Calculated properties

PBEsol run on Ti2W5 (R-3m), W-site Ta (next to 6 Ti and 8 W), doped with 2.86% tantalum finished: DOS near EF (about ±0.4 eV) = 0.850 states/eV per atom
optB88-vdW run on Zr4Al (I4/m), (001) slab, slab thickness = 6.4 Å finished: work function φ = 3.16 eV
LDA run on SnZn3S4 (P-43m) (remark: doubtful: the gap is so narrow that the bands may be inverted) finished: average electron effective mass = 0.39 m_0
RPA@r2SCAN run on PtCd4 (I4/m) finished: formation enthalpy = -0.21 eV/atom
PET-OMat-S (machine-learned potential) run on BaCa3Zn4Sn4 (C2/m) finished: Voigt–Reuss–Hill shear modulus = 27.46 GPa, aggregate Young's modulus Y (VRH) = 66.61 GPa, largest normal-mode wavenumber at the simulation cell's Brillouin-zone center = 193.9 cm⁻¹, ν_VRH = 0.213, longitudinal sound velocity vl (polycrystalline) = 3.831 km/s, shear sound speed (polycrystalline) = 2.314 km/s
r2SCAN+rVV10 run on Co5Ni2Al7 (P-1), neutral Ni vacancy, 28-site supercell, all Δμ = 0 relative to the elemental phases (remark: doubtful: it includes the strain energy of another functional's geometry) finished: defect formation energy = 1.47 eV
MS-B86bl run on AgCu9 (Cmmm), (100) slab, slab thickness = 7.3 Å finished: work function φ = 4.34 eV
r2SCAN+rVV10 run on ordered W0.625Mo0.375 (P4/mmm), neutral W vacancy (site 2 of 3), 32 atoms/cell finished: DOS near EF (about ±0.4 eV) = 0.547 states/eV per atom
PBEsol run on VNbMo2O10 (P4mm), neutral O vacancy (next to 1 Mo and 1 Nb), 28-site supercell, all Δμ = 0 relative to the elemental phases (remark: doubtful) finished: defect formation energy = 4.99 eV
HSE06 run on V3W3Cr2, (010)-oriented slab, ~8 Å thick ({110} of the parent tetragonal lattice), outermost V replaced by Nb finished: work function φ = 4.85 eV
PBEsol run on double perovskite Sr2AlTaO6 (Fm-3m), O-site H, substituted fraction x = 1/24 (remark: doubtful) finished: energy of substitution = 5.96 eV
r2SCAN run on trirutile ZnTa2O6, Ta-site Sb, substituted fraction x = 1/8 finished: calculated widest band gap in the vicinity of the Fermi level = 3.230 eV, calculated E_gap (HOMO-LUMO) = 3.230 eV; vs lab value: undoped ZnTa2O6 (Pbcn): band gap = 4.36 eV